formula & symmetry & case & functional & remark & activation energy of diffusion at a fixed vacancy concentration [eV] \\
\hline
HfN (hafnium nitride) & Fm$\bar{3}$m, No. 225 & tantalum diffusing by the vacancy mechanism, replacing hafnium, with a hafnium-site vacancy as its partner & r2SCAN & this method missed its lab check & 4.51 \\
TiB2 & P6/mmm & Cu migration by the vacancy mechanism, on Ti's site, paired with a vacancy of Ti & r2SCAN & this method missed its lab check; may not be converged with the cell's size; an upper bound & 4.85 \\
Mo$_{2}$N (dimolybdenum nitride) & I4$_{1}$/amd, No. 141 & silicon diffusing by the vacancy mechanism, replacing molybdenum, with a molybdenum-site vacancy as its partner & optB86b-vdW on r2SCAN geometries & the same calculation in r2SCAN missed its lab check; the host's order may not be its lowest; the perfect host can distort, which makes this less sure; may not be converged with the cell's size & 2.25 \\
WSi$_{2}$ (tungsten disilicide) & I4/mmm, No. 139 & silver diffusing by the vacancy mechanism, replacing tungsten, with a tungsten-site vacancy as its partner & PBEsol on r2SCAN geometries & the same calculation in r2SCAN missed its lab check; may not be converged with the cell's size; an upper bound & 6.61 \\
TiC (titanium carbide) & Fm$\bar{3}$m, No. 225 & cobalt diffusing by the vacancy mechanism, replacing carbon, with a carbon-site vacancy as its partner & optB86b-vdW on r2SCAN geometries & the same calculation in r2SCAN missed its lab check; a lower path may be missing & 2.12 \\
CuAl2 & I4/mcm & Pd migration by the vacancy mechanism, on Al's site, paired with a vacancy of Al & RPBE on r2SCAN geometries & the same calculation in r2SCAN missed its lab check & 0.52 \\
ZrN & Fm-3m & Ru migration by the vacancy mechanism, on N's site, paired with a vacancy of N & optB86b-vdW on r2SCAN geometries & the same calculation in r2SCAN missed its lab check & 3.09 \\
VN (vanadium nitride) & P$\bar{6}$m2, No. 187 & aluminum diffusing by the vacancy mechanism, replacing vanadium, with a vanadium-site vacancy as its partner & RPBE on r2SCAN geometries & the same calculation in r2SCAN missed its lab check; a structure wasn't relaxed in its final electronic state & 1.97 \\
NiAl (nickel monoaluminide) & Pm$\bar{3}$m, No. 221 & sodium diffusing by the vacancy mechanism, replacing nickel, with a nickel-site vacancy as its partner & RPBE on r2SCAN geometries & the same calculation in r2SCAN missed its lab check; an upper bound & 2.37 \\
Ti5Si3 & P63/mcm & Li migration by the vacancy mechanism, on Ti's site, paired with a vacancy of Ti & PBEsol on r2SCAN geometries & the same calculation in r2SCAN missed its lab check & 2.43 \\
NbC & Fm-3m & Co migration by the vacancy mechanism, on Nb's site, paired with a vacancy of Nb & RPBE on r2SCAN geometries & the same calculation in r2SCAN missed its lab check; the ideal crystal is unstable in this method; a lower path may be missing & 3.56 \\
TiAl3 & I4/mmm & Co migration by the vacancy mechanism, on Al's site, paired with a vacancy of Al & r2SCAN & this method missed its lab check & 1.01 \\
TiSi$_{2}$ (titanium disilicide) & Fddd, No. 70 & gallium diffusing by the vacancy mechanism, substituting for Si, as a complex with a vacant Si site, axes ordered a < b < c & optB86b-vdW on r2SCAN geometries & the same calculation in r2SCAN missed its lab check & 0.49 \\
RuAl & Pm-3m & Mg migration by the vacancy mechanism, on Al's site, paired with a vacancy of Al & optB86b-vdW on r2SCAN geometries & the same calculation in r2SCAN missed its lab check; a structure wasn't relaxed in its final electronic state; an upper bound; the vacancy wasn't relaxed in its final electronic state & 2.96 \\
Ti$_{2}$N (dititanium nitride) & P4$_{2}$/mnm, No. 136 & molybdenum diffusing by the vacancy mechanism, replacing titanium, with a titanium-site vacancy as its partner & PBEsol on r2SCAN geometries & the same calculation in r2SCAN missed its lab check & 3.01 \\
AlTi$_{2}$N & P6$_{3}$/mmc, No. 194 & tungsten diffusing by the vacancy mechanism, replacing aluminum, with an aluminum-site vacancy as its partner & r2SCAN & this method missed its lab check & 1.18 \\